First-principles data

At the LAK on r2SCAN geometries level, an In atom (bonded to 5 O; 3.68 Å from the defect) at interstitial H (charge -1; as H on metal; nearest metals Ga at 1.6 Å, Zn at 2.0 Å, Zn at 2.4 Å, Ga at 3.1 Å and Zn at 3.1 Å) in amorphous InGaZnO4 generated with a cooling rate of 3 K/ps (remark: such values missed their lab check, which had only other elements; a learned potential made the glass; usually not the lowest form at this charge) shows a nuclear quadrupole interaction constant C_Q(¹¹⁵In) of -272 MHz.